1T-palladium ditelluride, at 6 GPa
functional: revTPSS
density of states N(E) averaged over approximately EF ± 0.2 eV: 0.445 states/eV per atom
avg. Fermi velocity vF: 7.161 10⁵ m/s

SrHg2 [P6/mmm]
functional: PBEsol
density of states N(E) averaged over approximately EF ± 0.2 eV: 0.630 states/eV per atom
shear modulus (VRH average): 16.10 GPa
Young's modulus (Voigt–Reuss–Hill average): 42.24 GPa
second-order elastic constant C11: 85.30 GPa
second-order elastic constant C12: 47.69 GPa
second-order elastic constant C13: 22.31 GPa

VFeC [P3m1]
functional: r2SCAN
density of states N(E) averaged over approximately EF ± 0.2 eV: 0.614 states/eV per atom
avg. Fermi velocity vF: 3.135 10⁵ m/s
spin polarization near EF: 21.60 %
maximum atom-resolved spin moment: 2.095 μ_B

SnGe [C2/m], +4.5% biaxial strain in the (010) plane
functional: PBEsol
density of states N(E) averaged over approximately EF ± 0.2 eV: 0.460 states/eV per atom
energy relative to the unstrained structure: 15.74 meV atom⁻¹
⟨σ∥⟩ (tension positive): 0.256 GPa